{"formula": "Cr2V2OF6", "sg": "Fd-3m", "xc": "hybrid DFT (HSE06)", "computed energy gap [eV]": 2.16}
{"formula": "SrErNpO6", "sg": "P-31c", "xc": "DFT (r2SCAN)", "remark": "4f levels left out", "computed energy gap [eV]": 1.52}